First-principles data

Q: What does DFT-r2SCAN give for missing O atom near the interface of amorphous La2O3 with amorphous SiO2 (1.5 Å from interface 2 in a-SiO2, coordinated by 1 La and 2 Si) (remark: one site in one model; shallow levels aren't counted; includes a wider rearrangement of the stack)?
A: The stable charge with the Fermi level at the VBM of amorphous La2O3 is 2 e and the stable charge with the Fermi level at the CBM of amorphous La2O3 is 0.00 e.